Sn2Sb2Te5 (P-1), P-1 chemical order, 50% hetero-pairs; MS2 (remark: doubtful: it includes the strain energy of another functional's geometry); ΔEf -0.16 eV/atom
hexagonal Ag2O; DFT (PBEsol); N(EF) 0.680 states/eV per atom; avg. Fermi velocity vF 3.649 10⁵ m/s
Li4MoH4 (I4/m); r2SCAN meta-GGA; density of states within about 0.2 eV of the Fermi energy 0.216 states/eV per atom
TiMo (Pmm2); r2SCAN meta-GGA; a-axis lattice constant 3.174 Å; cell length b 4.493 Å; c lattice constant 8.991 Å; calculated density 7.452 g/cc; mean NN distance 2.676 Å; shortest Mo nearest-neighbor distance 2.592 Å
Sn2SSe, sheet; DFT (PBE); valence band maximum below the vacuum level 4.25 eV
marcasite-type RuP2 (Pnnm), +3% uniaxial strain along [100]; GW (G₀W₀@PBE); calculated VBM–CBM gap 0.76 eV [observed: unstrained RuP2 (Pnnm): optical gap = 0.8 eV (298 K)]
InAl2NAs2 (I-4m2); PET-OMat-S (machine-learned potential); Voigt–Reuss–Hill shear modulus 35.82 GPa; Young's modulus (Voigt–Reuss–Hill average) 93.55 GPa; elastic tensor component C11 139.7 GPa; elastic tensor component C12 51.79 GPa; elastic tensor component C13 63.78 GPa; elastic tensor component C33 93.64 GPa
Hf5Si4N (R-3m); MACE-MPA-0 (machine-learned potential); ΔEf -0.71 eV/atom
KYF4 (R-3m), -3.6% strain applied along the [11-20] axis; DFT (PBEsol); strain-induced change in total energy 5.980 meV/atom; stress along the uniaxial loading direction (positive for tension) -3.149 GPa
Th2Cu (I4/mcm); r2SCAN meta-GGA (remark: without LO-TO splitting); maximum zone-center phonon frequency (no LO-TO splitting) 137 cm⁻¹
Mg3CdZn2S6 (P3m1); PET-OMat-S (machine-learned potential); Voigt–Reuss–Hill shear modulus 22.08 GPa; Young's modulus (Voigt–Reuss–Hill average) 58.77 GPa; elastic tensor component C11 88.71 GPa; elastic tensor component C12 45.43 GPa; elastic tensor component C13 37.30 GPa; elastic tensor component C33 103.2 GPa
In4Al2As3Sb3 (C2); DFT (PBEsol); ΔEf -0.17 eV/atom